{"formula": "Al3 B2 O20 P5", "sg": "C2", "xc": "r2SCAN", "electronic permittivity by r2SCAN": 2.28}
{"formula": "O8 Sr1 Th1 V2", "sg": "I-4m2", "xc": "r2SCAN", "electronic permittivity by r2SCAN": 3.88}